* B(OiPr)3 adsorbed on α-cristobalite SiO2(101) with 4.9 single silanols per nm², 0.61 intact molecules per nm²: ωB97M-V//r²SCAN+rVV10 (remark: the same calculation in r2SCAN+rVV10 missed its lab check) adsorption energy (negative if bound) -1.00 eV
* SiMe3Cl adsorbed on Si(100)-(2×1), with one OH and one H on each dimer, and every OH on the same side of the row, 0.85 intact molecules per nm²: CCSD(T)-corrected RPA+rSE//r²SCAN+rVV10 (remark: not checked against measurements) adsorption energy (negative if bound) -0.41 eV
* CHF3 adsorbed on Mo(110)-(2×1)-O with 0.5 ML O in threefold hollows, 0.89 intact molecules per nm²: r²SCAN+rVV10 (remark: not checked against measurements) adsorption energy (negative if bound) -0.37 eV
* AlCl3 adsorbed on amine-functionalized monoclinic HfO2(001) with bridging NH2 and bridging OH at 3.8 and 3.8 per nm², respectively, 0.95 intact molecules per nm²: RPA@PBEsol//r²SCAN+rVV10 (remark: not checked against measurements; counts from the monomer, though the vapour can be largely dimers; the surface is metastable, as it has a lower form) adsorption energy (negative if bound) -2.31 eV
* adsorbed H2O on Ru(10-11): RPBE//rev-vdW-DF2 (remark: the same calculation in rev-vdW-DF2 missed its lab check) adsorption energy (negative if bound) -0.26 eV